Calculated properties

| Crystal | Case | Theory | Remark | Desorption energy of the product molecule [eV] |
|---|---|---|---|---|
| low-temperature quartz SiO2(0001) with 9.7 F per nm² | etch step (*O)SiF3 + Cl(g) → *O• + SiClF3(g) (Cl• breaking the last Si-O back bond, from the Si side; once the site has reacted with 1 HF), in-plane supercell area: 1.44 nm2 | HSE06-D3(BJ)//r2SCAN+rVV10 with a CCSD(T) cluster correction | not checked against measurements | 0.41 |